Calculated properties

zinc-blende BP (F-43m), W on B's site, charge +1, 2 unpaired electrons | PBEsol (remark: from a small supercell, whose images affect the defect strongly) | W self-force constant (same in all directions) 25.9 eV/Å²
cubic boron nitride, W substitutional on B (WB), charge state +1, 2 unpaired electrons | PBEsol (remark: from a small supercell, whose images affect the defect strongly) | W self-force constant (same in all directions) 40.5 eV/Å²